DFT results

Crystal & Symmetry & System & Functional & Remark & Result \\
\hline
monoclinic zirconia & - & strontium substitutional on zirconium, spin magnetic moments of 0 and 1 μB in charge states 0 and -1, respectively, metastable in charge state 0 & DD-r²SCAN + one-dimensional multiphonon theory with HSE06 coupling & a lower electronic state was found; one charge is never the lowest (negative U); the host also self-traps holes; other routes probably dominate; such values missed their lab check badly, and real capture can be far faster & direct multiphonon capture cross-section at 300 K (hole capture at charge -1) 3.4e-17 cm² \\
Si2N2O & Cmc21 & Fe on Si's site, net spin 3 μB at charge +1 and 4 μB at charge 0 & DD-r²SCAN + one-dimensional multiphonon theory with HSE06 coupling & the spin is unsure; from an extrapolated curve; near or past the s-wave limit, so it only shows fast capture; such values missed their lab check badly, and real capture can be far faster & direct multiphonon capture cross-section at 300 K (hole capture at charge 0) 3.2e-14 cm² \\
silicon (Si) & - & chromium–zinc complex (Cr$_{\mathrm{i}}$–Zn$_{\mathrm{Si}}$), spin state with total moment 3 μB for defect charge +1 and 4 μB for defect charge 0 & HSE06 + one-dimensional multiphonon theory & other routes probably dominate; depends on where the coupling is taken; such values missed their lab check badly, and real capture can be far faster & direct multiphonon capture cross-section at 300 K (hole capture at charge 0) 7.9e-19 cm²; direct multiphonon capture cross-section at 150 K (hole capture at charge 0) 6.6e-20 cm²; direct multiphonon capture cross-section at 450 K (hole capture at charge 0) 3.8e-18 cm²; direct multiphonon capture coefficient at 300 K (hole capture at charge 0) 1.2e-11 cm³/s; activation energy of the capture cross-section near 300 K (hole capture at charge 0) 0.10 eV \\
monoclinic IGZO (InGaZnO$_{4}$) & P2/m & zinc–magnesium complex (Zn$_{\mathrm{Ga}}$–Mg$_{\mathrm{Zn}}$), cation-ordered structure, total magnetic moment 1 μB for q = 0 and 0 μB for q = -1 & r²SCAN + one-dimensional multiphonon theory with HSE06 coupling & other routes probably dominate; such values missed their lab check badly, and real capture can be far faster & direct multiphonon capture cross-section at 300 K (electron capture at charge 0) 2.2e-23 cm² \\
α-Al2O3 & R-3c & Si on Al's site next to interstitial H, net spin 1 μB at charge +1 and 0 μB at charge 0, in a metastable form at charge 0 & HSE06 + one-dimensional multiphonon theory & one charge is never the lowest (negative U); other routes probably dominate; such values missed their lab check badly, and real capture can be far faster & direct multiphonon capture cross-section at 300 K (electron capture at charge +1) 9.8e-15 cm²; direct multiphonon capture cross-section at 150 K (electron capture at charge +1) 1.1e-14 cm²; direct multiphonon capture cross-section at 450 K (electron capture at charge +1) 1.3e-14 cm²; direct multiphonon capture coefficient at 300 K (electron capture at charge +1) 1.8e-07 cm³/s; activation energy of the capture cross-section near 300 K (electron capture at charge +1) 0.01 eV; direct multiphonon capture cross-section at 300 K (hole capture at charge 0) 8e-23 cm² \\
c-boron nitride & - & manganese substitutional on boron, spin magnetic moments of 1 and 2 μB in charge states +1 and 0, respectively, metastable in charge state 0 & r²SCAN + one-dimensional multiphonon theory with HSE06 coupling & a lower electronic state was found; from an extrapolated curve; other routes probably dominate; such values missed their lab check badly, and real capture can be far faster & direct multiphonon capture cross-section at 300 K (electron capture at charge +1) 4.5e-24 cm² \\
zinc oxide (ZnO) & - & vacancy–gallium complex (V$_{\mathrm{O}}$–Ga$_{\mathrm{Zn}}$), spin magnetic moments of 0 and 1 μB in charge states +3 and +2, respectively, metastable in charge state +2 & HISS + one-dimensional multiphonon theory with HSE06 coupling & one charge is never the lowest (negative U); the pair isn't bound at some charges; from an extrapolated curve; near or past the s-wave limit, so it only shows fast capture; such values missed their lab check badly, and real capture can be far faster & direct multiphonon capture cross-section at 300 K (electron capture at charge +3) 2.2e-11 cm² \\
α-quartz SiO2 & P3221 & Mg on Si's site next to a vacancy of O, net spin 1 μB at charge -1 and 0 μB at charge -2, in a metastable form at charge -2 & HISS + one-dimensional multiphonon theory with HSE06 coupling & the repulsion is overstated; depends on where the coupling is taken; such values missed their lab check badly, and real capture can be far faster & direct multiphonon capture cross-section at 300 K (electron capture at charge -1) 3.1e-19 cm² \\
HfZrO4 & Pc & S on O's site, on the O site with 2 Hf + 1 Zr neighbours at a mean 2.11 Å, net spin 0 μB at charge +4 and 1 μB at charge +3, in a metastable form at charge +4 & r²SCAN + one-dimensional multiphonon theory with HSE06 coupling & it has rearranged away from the named sites; one charge is never the lowest (negative U); the host also self-traps holes; the repulsion is overstated; such values missed their lab check badly, and real capture can be far faster & direct multiphonon capture cross-section at 300 K (hole capture at charge +3) 8.2e-22 cm² \\
β-gallium oxide & - & hydrogen–calcium complex (H$_{\mathrm{i}}$–Ca$_{\mathrm{Ga}}$), Ga sublattice position coordinated by 6 O atoms, mean separation 2.00 Å, total spin magnetization 1 μB (charge state +1), 0 μB (charge state 0) & r²SCAN + one-dimensional multiphonon theory with HSE06 coupling & one charge would lose its carrier to a band; the host also self-traps holes; from an extrapolated curve; such values missed their lab check badly, and real capture can be far faster & direct multiphonon capture cross-section at 300 K (hole capture at charge 0) 2.1e-17 cm² \\
4H-silicon carbide & - & ruthenium interstitial, spin magnetic moments of 1 and 0 μB in charge states +1 and 0, respectively, metastable in charge state +1 & HSE06 + one-dimensional multiphonon theory & one charge is never the lowest (negative U); other routes probably dominate; such values missed their lab check badly, and real capture can be far faster & direct multiphonon capture cross-section at 300 K (electron capture at charge +1) 4.1e-19 cm²; direct multiphonon capture cross-section at 150 K (electron capture at charge +1) 2.8e-19 cm²; direct multiphonon capture cross-section at 450 K (electron capture at charge +1) 1e-18 cm²; direct multiphonon capture coefficient at 300 K (electron capture at charge +1) 8e-12 cm³/s; activation energy of the capture cross-section near 300 K (electron capture at charge +1) 0.04 eV \\
monoclinic hafnium oxide & - & hydrogen–tungsten complex (H$_{\mathrm{i}}$–W$_{\mathrm{Hf}}$), spin magnetic moments of 2 and 1 μB in charge states -1 and -2, respectively, metastable in charge state -2 & DD-r²SCAN + one-dimensional multiphonon theory with HSE06 coupling & the carrier changes its orbital on the way; from an extrapolated curve; such values missed their lab check badly, and real capture can be far faster & direct multiphonon capture cross-section at 300 K (electron capture at charge -1) 7.6e-19 cm² \\